Calculated properties

[r2SCAN] Mg-doped tetragonal (P42/nmc) ZrO2 with Mg on 3.12% of cation sites and compensating vacancies on 1.56% of O sites, epitaxial constraint: polar phase (111), biaxial strain +2%, orientation of lowest energy for this phase, 1 SQS, Zr31MgO63 (remark: not checked against measurements; the tetragonal cell is distorted, and is tetragonal only on average): mean optical permittivity = 4.95